{"formula": "hexagonal La2O3", "sg": "P-3m1", "case": "Hf on La's site, in its lowest form at each charge", "xc": "r²SCAN", "remark": "not checked against measurements", "relaxation volume (charge state -1, electron reservoir at the VBM) [Å3]": -2.7, "relaxation volume for q = -1, EF at the CBM [Å3]": -3.0, "strain derivative of the defect formation energy, dE_f/dε, for biaxial tension in the (001) plane, q = -1, EF at the VBM [meV/%]": -19, "strain sensitivity of the defect formation energy under [100] uniaxial tensile stress, signed minimum over orientations (q = -1, Fermi level at VBM) [meV/%]": -63, "maximum strain derivative of the defect formation energy over orientations, uniaxial tension along [100], charge state -1, Fermi level at the VBM [meV/%]": 27}
{"formula": "wurtzite AlN with O on 6.25% of the anion sites and compensating vacancies on 2.08% of the cation sites", "case": "(0001) film at -3% biaxial strain, Al47N45O3 cell", "xc": "r²SCAN+rVV10", "remark": "this method missed its lab check", "kt^2 [%]": 2.8}
{"formula": "reaction in water of the NH2O⁻ anion with the silicon nitride model compound Si(NHSiH3)2(OH)-NHSiH3 to break the Si–N bond", "case": "3 added explicit waters, c(etchant) = 1 mol/L, along the associative path", "xc": "LC-ωPBE-D3(BJ)/SMD//B3LYP-D4", "remark": "this method missed its lab check; ωB97M-V's Si-N barriers are far below those from measured etch rates", "effective activation Gibbs energy at 25 °C (maximum rise above the lowest preceding minimum, reactants included) [kJ/mol]": 56.9, "log10 k (Eyring, per bond, k in s⁻¹, 25 °C, 1 M etchant)": 2.8}
{"formula": "amorphous In-Ga-Zn oxide (In:Ga:Zn = 1:1:2)", "case": "Zn atom (bonded to 4 O; 2.53 Å from the defect) at interstitial H (charge -1; as a hydroxyl; nearest metals Ga at 2.3 Å, Zn at 2.4 Å, Zn at 2.5 Å, Zn at 2.5 Å and In at 3.1 Å)", "xc": "LAK on r²SCAN geometries", "remark": "such values missed their lab check; a learned potential made the glass; it may ionize in a larger cell; metals trap two of the electrons, and in HSE06 such forms are almost never as stable as charge +1; the sign means little, as η is near 1", "⁶⁷Zn NMR quadrupolar coupling parameter C_Q [MHz]": 35.8}
{"formula": "bilayer of a-HfO2 on top of a-InGaZn4O7", "case": "O atom (bonded to 2 Zn at 1.99 to 2.04 Å and 2 In at 2.22 to 2.29 Å; 6.0 Å into the amorphous InGaZn4O7 from the interface) in a stack", "xc": "HSE", "remark": "one small model of the interface", "IAO partial charge on O in the ground state [e]": -1.12}
{"formula": "In-Ga-O in the amorphous phase (In:Ga at. ratio 3:1)", "case": "O atom (of those within 4 Å) whose 1s level changes most at an O vacancy (charge 0)", "xc": "LAK with a full core hole on r²SCAN geometries", "remark": "such values missed their lab check; a learned potential made the glass; some sites may ionize in a larger cell; some sites aren't minima in HSE06; some sites include a lasting rearrangement of the glass", "mean O K-edge centroid energy for 14 sites (528–548 eV window, 1 eV broadening, calibrated against the experimental ZnO peak) [eV]": 538.37, "O K-edge XANES centroid energy (min. of 14 sites, range 528–548 eV, broadening 1 eV, calibrated to the expt. ZnO peak) [eV]": 537.62, "highest O K-edge XAS centroid among 14 sites (528–548 eV window, 1 eV broadening, aligned to the experimental peak of ZnO) [eV]": 539.16, "1-standard-deviation spread in the center of gravity of the O K-edge absorption spectrum over 14 sites [eV]": 0.44, "O K-edge XAS centroid (528–548 eV, 1 eV broadening, calibrated to the measured ZnO peak), averaged over the 5 sites bonded to 2 In and 1 Ga [eV]": 538.51, "center of gravity of the O K-edge absorption from 528 to 548 eV (mean of the 4 sites coordinated to 3 In, 1 eV broadening, energy scale calibrated to the measured ZnO peak) [eV]": 538.18}
{"formula": "amorphous SiO2", "case": "reaction Si-O + HF → Si-F + H-O of one molecule with one Si-O bond, at one 1.62 Å bond picked for a low transition state, with the attacked Si bonded to 4 O, and the leaving O to 2 Si at an angle of 128° to the bond", "xc": "r²SCAN on r²SCAN+rVV10 geometries", "remark": "not checked against measurements; a learned potential made the glass", "ΔE(free molecule + empty glass → pre-reaction complex) [eV]": -0.30}
{"formula": "As2Se3", "sg": "No. 12", "case": "C incorporated on the Se sublattice, at the 4i position with 3 As nearest neighbours, average bond length 2.64 Å, under the growth conditions giving the lowest formation energy, Δμ(C) = 0 eV, Δμ(Se) = -0.2 eV vs. the elemental references", "xc": "r²SCAN+rVV10 with HSE06 band edges", "remark": "not checked against measurements", "formation energy (charge 0, Fermi level at VBM) [eV]": 3.68, "formation energy (charge -3, Fermi level at VBM) [eV]": 4.89, "formation energy (charge -4, Fermi level at VBM) [eV]": 5.44}
{"formula": "surface-bound NH2 on the (110) facet of molybdenum", "case": "slab area 1.12 × 10⁻¹⁴ cm² per cell", "xc": "optB88-vdW//rev-vdW-DF2", "adsorbate formation energy averaged over the layer, 0.9 nm⁻², with chemical potentials set by NH3(g) and H2(g) [eV]": -1.27, "adsorbate formation energy averaged over the layer, 3.6 nm⁻², with chemical potentials set by NH3(g) and H2(g) [eV]": -1.26, "adsorbate formation energy averaged over the layer, 5.3 nm⁻², with chemical potentials set by NH3(g) and H2(g) [eV]": -1.26, "adsorbate formation energy averaged over the layer, 7.1 nm⁻², with chemical potentials set by NH3(g) and H2(g) [eV]": -1.25, "adsorbate formation energy averaged over the layer, 8.0 nm⁻², with chemical potentials set by NH3(g) and H2(g) [eV]": -1.16, "adsorbate formation energy averaged over the layer, 8.9 nm⁻², with chemical potentials set by NH3(g) and H2(g) [eV]": -1.08}
{"formula": "scandium-doped wurtzite AlN (8.33% of cation sites)", "case": "uniform switching path through layered-hexagonal, (0001) film, ε_biax = -1%, one quasirandom Al44Sc4N48 cell", "xc": "GGA-PBEsol", "switched charge density along c divided by two (Ps) [μC/cm²]": 133.5}
{"formula": "Ti-substituted ZrO2 (monoclinic, P21/c) with a Ti cation fraction of 6.25%", "case": "in-plane lattice fixed to the polar phase's (111) plane at +3% biaxial strain, most stable orientation of this phase, one Zr30Ti2O64 special quasirandom structure", "xc": "HSE06 on r²SCAN+rVV10 geometries", "remark": "not checked against measurements; the polar phase is strongly distorted", "HOMO offset relative to the polar Pca2_1 film, with levels aligned at the anions [eV]": -0.11, "conduction band edge relative to that of the polar Pca21 film, with levels aligned at the anions [eV]": -0.05}
{"formula": "AsGaIn≡As• centre near the interface of Al2O3 on As-terminated In0.5Ga0.5As(001)", "case": "1.4 Å into the In0.5Ga0.5As from interface 2, the lower As-terminated (001) face of In0.5Ga0.5As against Al2O3, total charge 0, reaction: among the atoms of As• + HCl, a step that breaks As-H and forms As-H", "xc": "RPBE", "remark": "one path at one site in one model; not checked against measurements", "energy of the final state relative to the initial state [eV]": -0.14}
{"formula": "wet chemical oxidation of the Ge-Si bond in SiGe (cluster model GeH2(SiH3)-SiH3) by HO2⁻ in water", "case": "no further explicit waters, etchant at 1 mol/L, an alternative to the lowest path found, multistep oxidation", "xc": "ωB97M-V/C-PCM//B3LYP-D4", "remark": "this method missed its lab check; rough, as a constrained structure stands in for a saddle; with so few waters the separated reactants lie too high, so the etchant seems too reactive; ωB97M-V's barriers for Ge and SiGe are far above those from measured etch rates", "effective activation Gibbs energy at 25 °C (maximum rise above the lowest preceding minimum, reactants included) [kJ/mol]": 36.1}
{"formula": "reaction ZrOI2(g) → ZrOI(g) + I(g)", "xc": "B2GP-PLYP-D3(BJ)//ωB97X-D3(BJ)", "remark": "not checked against measurements", "BDE at 0 K [eV]": 3.76}
{"formula": "clean Si(001)-(2×1) surface with a nearby As atom in the nearest equivalent top site without a bond to the reaction site", "case": "reaction AsH3(g) → AsH2* + H* (dissociative adsorption) at the two atoms of one dimer (bare Si and bare Si), slab model with a 2.36 nm² lateral cell", "xc": "r²SCAN+rVV10", "d(As–Si) at the TS (bond formed) [Å]": 2.40, "d(H–Si) at the TS (bond formed) [Å]": 2.19, "d(As–H) at the TS (bond cleaved) [Å]": 1.62, "lower bound on the imaginary vibrational wavenumber of the transition state [cm⁻¹]": 830}
{"formula": "Ru", "sg": "P63/mmc", "case": "free-standing 1.21 nm diameter [2-1-10] nanowire, 23 atoms per repeat", "xc": "RPBE on rescaled r²SCAN geometries", "remark": "functionals differ widely on its moments; its moments gain little, and may vanish with more k-points", "maximum atomic magnetic moment [μB]": 0.00}
{"formula": "amorphous In2O3", "case": "In atom (bonded to 6 O; 2.64 Å from the defect) at interstitial H (charge -1; as a hydroxyl; nearest metals In at 2.6 Å, In at 2.7 Å, In at 2.8 Å, In at 2.9 Å and In at 3.0 Å)", "xc": "r²SCAN", "remark": "such values missed their lab check, which had only other elements; a learned potential made the glass; metals trap two of the electrons, and in HSE06 such forms are almost never as stable as charge +1; includes a lasting rearrangement of the glass", "C_Q(¹¹⁵In) [MHz]": 173, "quadrupolar asymmetry": 0.78}
{"formula": "one Ga atom on a free-standing trigonal-prismatic (1H) TaS2 monolayer missing one S atom from its upper face", "case": "at the saddle point for penetration through the sheet", "xc": "rev-vdW-DF2", "deformation energy of the sheet [eV]": 3.95}
{"formula": "wurtzite AlN", "sg": "P63mc", "case": "O on N's site, charge -1, O relaxed off the site, no free-carrier scattering, 1e20 defects/cm³", "xc": "r²SCAN + T-matrix and Boltzmann transport", "remark": "this method missed its lab check on dopants that give free carriers; the defect's scattering is probably a little low", "κ_lat perpendicular to c at 300 K [W m-1 K-1]": 117, "κph(300 K) along c [W m-1 K-1]": 123}
{"formula": "Ta(NMe2)5 adsorbed on bare TiN(100)", "case": "intact molecule, surface coverage 0.86 nm^-2", "xc": "r²SCAN+rVV10", "E_def(surface) [eV]": 0.98, "deformation energy of the adsorbate [eV]": 4.74, "adsorbate-surface interaction energy E_int at the adsorbed geometry [eV]": -7.62, "ΔEc,nl on adsorption (nonlocal dispersion term) [eV]": -1.52}
{"formula": "clean Ir(111)", "case": "N atom (bonded to H, and to 3 Ir of the surface) of intact adsorbed NH, at a coverage of 0.98/nm²", "xc": "r²SCAN ΔSCF on r²SCAN+rVV10 geometries", "BE(N 1s) relative to the Fermi edge with single-line experimental calibration [eV]": 398.04}
{"formula": "short-circuited SrRuO3/BaTiO3/SrRuO3 (001) capacitor with a tetragonal P4mm film and SrO-terminated electrodes", "case": "17-cation-layer film, TiO2 termination, biaxial epitaxial strain of -1%, SrRuO3 (cubic perovskite) strained to the film lattice, abrupt monodomain model", "xc": "TASK on r²SCAN+rVV10 geometries", "remark": "the same calculation in HSE06 missed its lab check; sensitive to spin; a band edge is near the Fermi level in r2SCAN+rVV10, so carriers may spill into the film", "Φn (P pointing away from the interface) [eV]": 1.46, "electron barrier height for polarization directed toward the interface [eV]": 0.36, "Schottky barrier for holes ΦBp (P away from the contact) [eV]": 1.17, "hole barrier height for polarization directed toward the interface [eV]": 2.28}
{"formula": "gas-phase dissociative ionization e⁻ + C6F12O → i-C3F7⁺ + CF3CF2CO + 2 e⁻", "case": "parent molecule: perfluoro(2-methyl-3-pentanone)", "xc": "ωB97M-V//ωB97X-D3(BJ)", "thermodynamic threshold energy at 0 K [eV]": 13.18}
{"formula": "Ba2PdP3 (barium palladium phosphide)", "sg": "No. 14", "case": "r2SCAN-optimized geometry with lattice parameters a < b < c", "xc": "GGA-PBEsol", "remark": "without dispersion, so weakly bound layers or chains may lie too far apart", "constant-mean-free-path ρλ (harmonic mean over the three principal axes) [×10⁻¹⁶ Ω m²]": 47.0}
{"formula": "amorphous In-Ga-Zn-O (In:Ga:Zn = 5:1:6)", "case": "O atom (bonded to 1 In and 3 Zn at 1.96 to 2.15 Å), defect-free, melt-quenched sample 4", "xc": "LAK on r²SCAN geometries", "remark": "such values missed their lab check; a learned potential made the glass", "¹⁷O quadrupole coupling constant (C_Q) [MHz]": -2.34}
{"formula": "a-CaMgSi2O6", "case": "reaction Si-O + H2O → Si-OH + H-O of one molecule with one Si-O bond, one bond selected for low ETS, r = 1.7 Å, CN(attacked Si) = 5 O, CN(leaving O) = 2 Si, θ(Si–O–Si) = 126°", "xc": "rev-vdW-DF2 on r²SCAN+rVV10 geometries", "remark": "barely checked against measurements; a learned potential made the glass; other bonds change too; probably about 0.2 eV too low, to judge by coupled cluster on molecules; the search is unsure in glasses with a metal", "E(TS) − E(free molecule) − E(empty glass) [eV]": -0.12}
{"formula": "ZnInGaO4 (zinc indium gallium oxide)", "sg": "No. 160", "case": "Al incorporated on the Ga sublattice, ordered structure, neutral charge state", "xc": "r²SCAN", "d_Al–O (3 nearest O) [Å]": 1.84, "stretching force constant between aluminum and each of its 3 nearest oxygen atoms [eV/Å²]": 7.5, "distance between Al and its 4th closest O neighbour [Å]": 1.90, "Al–O stretching force constant for the 4th nearest O atom [eV/Å²]": 4.1, "distance between Al and its 5th closest O neighbour [Å]": 1.92, "Al–O stretching force constant for the 5th nearest O atom [eV/Å²]": 3.8}
{"formula": "N on O's site with added H near the interface of amorphous Al2O3 on amorphous InGaZnO4", "case": "2.7 Å into the amorphous InGaZnO4 from interface 2", "xc": "HSE", "remark": "one site in one model; includes a wider rearrangement of the stack; not checked against measurements", "H binding energy at fixed charge state q = +1 (free-atom reference, positive = bound) [eV]": 2.86, "binding energy of H relative to a free H atom (positive if bound), Fermi level at the CBM of amorphous InGaZnO4 [eV]": 3.29}
{"formula": "the second transition state in the aqueous cleavage of the Ti-O bond of Ti(OH)2F-OTi(OH)3 (a cluster model of TiO2) by H2O2 (keeping its O-O bond)", "case": "3 further explicit waters, etchant at 1 mol/L, a path on which the metal first binds the new group; at this point: H transfer", "xc": "B3LYP-D4/C-PCM", "Ti–O distance to the leaving group [Å]": 1.812, "unsigned wavenumber of the imaginary mode [cm⁻¹]": 494}
{"formula": "otherwise hydrogen-covered silicon (110) face", "case": "band of the Si-H stretch of SiH bonded to three Si (2 modes per cell) at the reacting site before the step AsH3(g) → AsH2* + H* (at two bonded surface atoms (bare Si and bare Si)), computational cell 1.3 nm² in area", "xc": "GGA-PBEsol", "remark": "not checked against measurements; rough, from few k-points", "IR band intensity per simulation cell (sum over both field directions parallel to the surface) [km/mol]": 160}
{"formula": "In-Zn-O in the amorphous phase (In:Zn at. ratio 1:2)", "case": "O atom (bonded to 1 In and 3 Zn; 3.70 Å from the defect) at interstitial H (charge +1; as a hydroxyl; nearest metals Zn at 2.4 Å, Zn at 2.6 Å, Zn at 2.6 Å, In at 2.7 Å and In at 2.8 Å)", "xc": "HSE06 on r²SCAN geometries", "remark": "such values missed their lab check; a learned potential made the glass", "¹⁷O quadrupole coupling constant (C_Q) [MHz]": 3.33}
{"formula": "gaseous CF3CO", "case": "name: trifluoroacetyl radical", "xc": "ωB97M-V//ωB97X-D3(BJ)", "energy change of the cation on relaxation from the neutral geometry [eV]": -1.49, "energy of the optimised anion relative to the vertically formed anion [eV]": -0.56}